We ran HSE06 on a selenium-on-oxygen substitution (Se_O) in alpha-Al₂O₃ (R-3c) (q = +4, off-site relaxation to a geometry resembling Se_i + neighboring vacancy) and found that its Se–O distance for the 2 nearest O atoms among the neighbors of Se and of its initial site is 1.75 Å, its longitudinal force constant between Se and each of the 2 nearest O atoms neighboring it or its starting site is 23.5 eV/Å², its d(Se–Al) for the nearest Al atom among the neighbours of Se and of its original site is 2.48 Å, its longitudinal spring constant between selenium and its nearest aluminum atom among the neighbors of its relaxed and initial positions is 4.5 eV/Å², its Se–Al distance for the 2nd nearest Al atom among the neighbors of Se and of its initial site is 2.83 Å and its Se–Al stretching force constant for the 2nd nearest Al atom among the neighbors of Se and of its initial site is 2.8 eV/Å².